DFT (r2SCAN) gives PtPd₂Sr₂ (Immm) a compression modulus of 75 GPa.